Calculated properties

Formula	Space group	System	Functional	Remark	Result
Ge2 Ta1	I4/mmm	(001) surface plane	RPBE	-	DFT (RPBE) adsorption energy for H* -0.07 eV; DFT (RPBE) adsorption energy for Cl* -0.75 eV; difference in energy of adsorption (H minus Cl) at the GGA-RPBE level 0.68 eV
F12 P4 Pd1	I4̄3m	O(F) defect	r2SCAN+rVV10, against HSE06's band edges	-	classical carrier capture barrier ΔE_b 2.17 eV; acceptor PL peak energy 2.80 eV
Os1 S1 Si1	Pmn2₁	-	r2SCAN+rVV10	-	E_form -0.43 eV atom⁻¹
BaGa12O19	P63mc	interstitial Na	a hydrogen-like model (on r2SCAN's band mass)	a hydrogen-like estimate	donor energy level below the bottom of the conduction band 0.02 eV; distance of the deepest charge transition level from the closer band edge 0.02 eV